Calculated properties

1. Cd0.629Ge0.371Te (No. 216), random alloy: r²SCAN+rVV10 (remark: The cell didn't keep the structure that is given, since its atoms moved up to 1.2 Å from their sites and it was strained by 14%, so its values are those of a distorted form) mean bond length dav(Cd–Te) 2.85 Å, mean bond length dav(Ge–Te) 2.88 Å